crystal, case, theory, remark, result
surface reaction Al(C₂H₅)₂Cl* → Al(C₂H₅)₂* + Cl* on the Al-terminated γ-TiAl(110) surface, -, rev-vdW-DF2, a reactant or product has no intact minimum, Al-Cl distance in the transition state (breaking bond) 3.17 Å; magnitude of the transition state's imaginary frequency (rigid slab) 50 cm-1; net Bader charge on the adsorbate in the transition state -1.34 e; zero-point correction to the forward barrier -0.01 eV
an isolated pair of neutral Sb and W atoms, "lowest electronic state found, relative to the separate atoms", scalar-relativistic LDA, "not checked against measurements; lacks spin-orbit coupling, which matters here", interaction energy (1.1 Å apart) 184.5 eV; interaction energy (1.2 Å apart) 120.2 eV; interaction energy (1.3 Å apart) 78.64 eV; interaction energy (1.4 Å apart) 51.26 eV; interaction energy (1.5 Å apart) 33.04 eV; interaction energy (1.6 Å apart) 20.27 eV